Simulation summary

gas-phase reaction ReCp(CO)3 → ReCp(CO)2 + CO by a collision-limit estimate on ωB97M(2)//PBE0-D3(BJ) (remark: not checked against measurements) => log10 of an upper bound on the high-pressure rate constant in s⁻¹ (200 °C) -14.2, log10 of an upper bound on the high-pressure rate constant in s⁻¹ (300 °C) -8.6, log10 of an upper bound on the high-pressure rate constant in s⁻¹ (400 °C) -4.7
H-passivated Si(110) with a single H bonded to every outermost Si atom, reaction Si-H* + PCl3 → Si-Cl* + PHCl2, cell footprint 1.25 nm² by rev-vdW-DF2//r²SCAN+rVV10 (remark: not checked against measurements) => reaction energy (from the separated reactants to the adsorbed products) -0.78 eV, reaction energy (from the separated reactants to the separated products) -0.52 eV, desorption energy of the gaseous product 0.26 eV
amorphous InGaZnO4 of low density (5.24 g/cm³), In atom (bonded to 6 O; 2.62 Å from the defect) at interstitial H (charge +1; as a hydroxyl; nearest metals In at 2.6 Å, In at 2.6 Å, In at 2.9 Å, Ga at 3.1 Å and In at 3.1 Å) by r2SCAN meta-GGA (remark: such values missed their lab check, which had only other elements; a learned potential made the glass) => quadrupole coupling C_Q of ¹¹⁵In -103 MHz, field-gradient asymmetry η 0.80
first intermediate in the aqueous cleavage of the Si-O bond of SiH(OH)2-OSiH3 (a cluster model of hydrogen silsesquioxane) by HF, 3 further explicit waters, etchant at 1 mol/L, associative path; at this point: adduct by B3LYP-D4/C-PCM => Si-O distance (bond to the leaving group) 1.793 Å, Si-F distance (new bond) 1.747 Å, angle between the new bond and the bond to the leaving group 179 degrees